tetragonal Sc4ZrLi5 in P4/mmm, tetragonal; HSE12s; calculated band-gap energy 0.00 eV
AgSnTlS3 in Cmcm, +0.8% biaxial strain in the (001) plane; DFT-r2SCAN; distance from tin to the furthest atom in its first coordination sphere 3.040 Å; ε⊥ (normal to the (001) plane) -0.459 %